Calculated properties

PBEsol run on cubic IrCuAl2 [Fm-3m], neutral Ir_Cu, 32 atoms/cell finished: density of electronic states g(E) within roughly 0.4 eV on either side of the Fermi level = 0.326 states/eV per atom
PBEsol run on CuAl2O4 [Fd-3m], Ir substituting for Al, 6.25% Ir finished: density of electronic states g(E) within roughly 0.4 eV on either side of the Fermi level = 0.519 states/eV per atom, electron spin polarization in an energy window around E_F = -58.91 %, net magnetic moment of the simulation cell (spin only) = 7.759 μB, highest spin moment of any atom = 0.577 μB
vdW-DF-cx run on monoclinic Ag10In3SnSb2 [Pm], neutral In_Ag (site 3 of 10), 32 atoms/cell finished: density of electronic states g(E) within roughly 0.4 eV on either side of the Fermi level = 0.326 states/eV per atom
HSE06 run on tetragonal TaRuRhGa [I-4m2], Ge_Ga, 1 out of 8 finished: density of electronic states g(E) within roughly 0.4 eV on either side of the Fermi level = 0.229 states/eV per atom
LDA run on tetragonal ZrS (zirconium monosulfide) [P4/nmm], W_Zr, doped with 25% tungsten (remark: doubtful: the average over energy may be far from the value at the Fermi level itself, and can even change the other way) finished: density of electronic states g(E) within roughly 0.4 eV on either side of the Fermi level = 0.664 states/eV per atom
r2SCAN run on monoclinic Ta2CSeS [P2/m] finished: density of electronic states g(E) within roughly 0.4 eV on either side of the Fermi level = 0.230 states/eV per atom
PBEsol run on triclinic PdNi2Ge2 [P1] finished: density of electronic states g(E) within roughly 0.4 eV on either side of the Fermi level = 0.430 states/eV per atom
BEEF-vdW run on Nb2Mo2S7Se [P3m1] finished: density of electronic states g(E) within roughly 0.4 eV on either side of the Fermi level = 0.370 states/eV per atom
r2SCAN+SOC run on tetragonal Zr3Au2In [P4/mmm], neutral V_Zr (next to 8 Au and 4 Zr), 24 atoms/cell finished: density of electronic states g(E) within roughly 0.4 eV on either side of the Fermi level = 0.842 states/eV per atom
PBEsol run on tetragonal ScCoC2 [P4/nmm] finished: density of electronic states g(E) within roughly 0.4 eV on either side of the Fermi level = 0.237 states/eV per atom
HSE06 run on L12 TaRh3 finished: density of electronic states g(E) within roughly 0.4 eV on either side of the Fermi level = 0.376 states/eV per atom
SOGGA run on Ba2SrCr2O8 [R3m] finished: density of electronic states g(E) within roughly 0.4 eV on either side of the Fermi level = 0.392 states/eV per atom, electron spin polarization in an energy window around E_F = 97.85 %, highest spin moment of any atom = 0.920 μB
r2SCAN+SOC run on triclinic La6AsP2Te3 [P-1], neutral P_i, 36 atoms/cell finished: density of electronic states g(E) within roughly 0.4 eV on either side of the Fermi level = 0.404 states/eV per atom
HSE06 run on L12 TiIr3, Cr_Ti, 1 out of 8 finished: density of electronic states g(E) within roughly 0.4 eV on either side of the Fermi level = 0.454 states/eV per atom
r2SCAN run on cubic MgZrPdCu [F-43m], neutral Mg_Pd, 32 atoms/cell finished: density of electronic states g(E) within roughly 0.4 eV on either side of the Fermi level = 0.597 states/eV per atom
r2SCAN+rVV10 run on Sc4IrCo2 [R-3m], neutral Co-on-Ir antisite, 28-atom cell finished: density of electronic states g(E) within roughly 0.4 eV on either side of the Fermi level = 0.636 states/eV per atom